vanadium on Mo's site beside a vacancy of S in free-standing monolayer 2H-MoS$_{2}$ by rev-vdW-DF2 (remark: such values missed their lab check) -> double acceptor level (−/2−) above E$_{v}$ 2.59 eV, double acceptor level (−/2−) below E$_{c}$ -0.86 eV, CTL (-1/-2) w.r.t. vacuum -3.57 eV
monoclinic HfO2 (P21/c), S on O's site, in its lowest form at each charge by DD-r2SCAN (remark: not checked against measurements) -> acceptor ionization energy (0/−) 6.14 eV, ∂(ε(0/-1) − E$_{VBM}$)/∂P 28 meV/GPa, shift per unit pressure of the (0/-1) trap depth measured from the conduction band edge, E$_{C}$ − E$_{T}$ -20 meV/GPa
nitrogen incorporated in place of oxygen in an amorphous oxide of In, Ga and Zn in the atomic ratio 4:2:3, at an O site originally bonded to Ga at 1.85 Å, Zn at 1.87 Å, In at 2.14 Å by r²SCAN (remark: a learned potential made the glass; not checked against measurements, and a related check on crystals missed; one site in one model) -> transition level (+/−) above E$_{v}$ 0.43 eV
In_Sn defect in a free-standing 1T-SnSe$_{2}$ monolayer by r2SCAN+rVV10 (remark: one charge is never the lowest in HSE06 (negative U); such values missed their lab check) -> donor level (+/0) above E$_{v}$ 0.17 eV, donor ionization energy (+/0) 0.94 eV, CTL (+1/0) w.r.t. vacuum -6.17 eV, acceptor ionization energy (0/−) 0.41 eV, acceptor level (0/−) below E$_{c}$ 0.69 eV, CTL (0/-1) w.r.t. vacuum -5.92 eV
beta-Si$_{3}$N$_{4}$, Zr incorporated on the Si sublattice, net spin 1 μB at charge -1 and 0 μB at charge -2 by DD-r2SCAN -> double acceptor level (−/2−) above E$_{v}$ 5.81 eV, double acceptor level (−/2−) below E$_{c}$ 1.14 eV
tetragonal ZrO$_{2}$, W incorporated on the Zr sublattice by HSE (remark: spin-orbit coupling matters here, and is left out; less sure for a partly filled d or f shell; the host's gap may be too narrow) -> double donor level (2+/+) above E$_{v}$ 3.50 eV, double donor level (2+/+) below E$_{c}$ 2.24 eV, donor level (+/0) above E$_{v}$ 3.94 eV, donor ionization energy (+/0) 1.80 eV, transition level (0/4−) above E$_{v}$ 5.06 eV, transition level (0/4−) below E$_{c}$ 0.67 eV
C (Fd-3m), Si on C's site next to a vacancy of C, in its lowest form at each charge by DD-r2SCAN -> double acceptor level (−/2−) above E$_{v}$ 2.39 eV, ∂(ε(-1/-2) − E$_{VBM}$)/∂P 0 meV/GPa, shift per unit pressure of the (-1/-2) trap depth measured from the conduction band edge, E$_{C}$ − E$_{T}$ 5 meV/GPa
HfZrO4 (Cmmm), interstitial Ti by G0W0@r2SCAN + r2SCAN relaxation energies (remark: a lower state may be missing; less sure for a partly filled d or f shell; the host's gap may be too narrow; not converged with the cell's size; not checked against measurements) -> triple donor level (3+/2+) above E$_{v}$ 3.75 eV, double donor level (2+/+) above E$_{v}$ 4.49 eV
rutile TiO2 (P42/mnm), Ir on Ti's site by HSE (remark: spin-orbit coupling matters here, and is left out; less sure for a partly filled d or f shell; the host's gap is unsure) -> triple donor level (3+/2+) above E$_{v}$ 0.38 eV, triple donor level (3+/2+) below E$_{c}$ 3.03 eV, double donor level (2+/+) above E$_{v}$ 1.00 eV, double donor level (2+/+) below E$_{c}$ 2.41 eV, donor level (+/0) above E$_{v}$ 1.54 eV, donor ionization energy (+/0) 1.87 eV
wurtzite GaN (P6$_{3}$mc), interstitial W, net spin 1 μB at charge +3 and 2 μB at charge +2, in a metastable form at charge +2 by HSE -> triple donor level (3+/2+) above E$_{v}$ 2.10 eV, triple donor level (3+/2+) below E$_{c}$ 1.11 eV
Ir on Mo's site in free-standing monolayer 2H-MoTe2 by r2SCAN+rVV10+SOC (remark: such values missed their lab check) -> double donor level (2+/+) above E$_{v}$ -0.43 eV, double donor level (2+/+) below E$_{c}$ 1.47 eV, CTL (+2/+1) w.r.t. vacuum -5.38 eV, donor level (+/0) above E$_{v}$ 0.18 eV, donor ionization energy (+/0) 0.86 eV, CTL (+1/0) w.r.t. vacuum -4.77 eV
alpha-quartz SiO$_{2}$ (P3$_{2}$21), complex of S incorporated on the O sublattice and an O monovacancy, net spin 1 μB at charge +1 and 0 μB at charge 0, in a metastable form at charge +1 by HSE (remark: one charge is never the lowest (negative U)) -> donor level (+/0) above E$_{v}$ 1.65 eV, donor ionization energy (+/0) 6.18 eV